Within ωB97M-V//ωB97X-D3(BJ), the gas-phase dissociation GeCl2(OiPr)⁺ → GeCl(OiPr)⁺ + Cl (remark: not checked against measurements; the ion is at best metastable) is found to have a dissociation energy at 0 K of 3.39 eV.

the gas-phase dissociation GaCl2(OSiMe3)⁻ → GaCl(OSiMe3)⁻ + Cl was studied in ωB97M-V//ωB97X-D3(BJ) (remark: not checked against measurements), where its dissociation energy at 0 K equals 2.94 eV.

the gas-phase dissociation Rh(MeCp)(C4H6)⁻ (rearranged) → Rh(MeCp)⁻ + 1,3-C4H6 (ligand: butadiene) was studied in ωB97M-V//ωB97X-D3(BJ) (remark: not checked against measurements; the ion is at best metastable), where its dissociation energy at 0 K equals 2.38 eV.

the splitting of the free BeBr⁺ molecular ion into a singly charged beryllium cation and a neutral bromine atom was studied in ωB97M-V//ωB97X-D3(BJ) (remark: not checked against measurements), where its dissociation energy at 0 K equals 3.69 eV.

Within ωB97M-V//ωB97X-D3(BJ), the gas-phase fragmentation reaction [CrO₂Cl(NH₂)]⁺ → [NH₂]⁺ + CrO₂Cl (remark: not checked against measurements; unsure, as CCSD(T) disagrees; the double hybrid and the other functionals disagree) is found to have a dissociation energy at 0 K of 3.48 eV.

Within ωB97M-V//ωB97X-D3(BJ), the gas-phase dissociation Ge(OMe)3⁻ → Ge(OMe)2 + OCH3⁻ (remark: not checked against measurements) is found to have a dissociation energy at 0 K of 2.54 eV.

the gas-phase dissociation GeEtCl3⁺ → GeEtCl2 + Cl⁺ was studied in ωB97M-V//ωB97X-D3(BJ) (remark: not checked against measurements), where its dissociation energy at 0 K equals 6.86 eV.

Within ωB97M-V//ωB97X-D3(BJ), the gas-phase dissociation ZrCp(OH)⁻ → Zr(OH) + Cp⁻ (remark: not checked against measurements; a ground state's spin is unsure) is found to have a dissociation energy at 0 K of 2.89 eV.

Within ωB97M-V//ωB97X-D3(BJ), the gas-phase dissociation GaBrI⁺ → GaI + Br⁺ (remark: not checked against measurements) is found to have a dissociation energy at 0 K of 5.65 eV.

the gas-phase dissociation Co(O2CH)2⁺ → Co(O2CH)⁺ + O2CH was studied in ωB97M-V//ωB97X-D3(BJ) (remark: not checked against measurements), where its dissociation energy at 0 K equals 2.87 eV.

Within ωB97M-V//ωB97X-D3(BJ), the reaction B(NCO)₃⁺(g) → B(NCO)₂⁺(g) + NCO(g) (remark: not checked against measurements) is found to have a dissociation energy at 0 K of 1.25 eV.

the gas-phase dissociation BuPO3H2⁺ (rearranged) → CH3CH2CH2CH2PO2OH⁺ (rearranged) + H (parent molecule: butylphosphonic acid) was studied in ωB97M-V//ωB97X-D3(BJ) (remark: not checked against measurements), where its dissociation energy at 0 K equals 3.66 eV.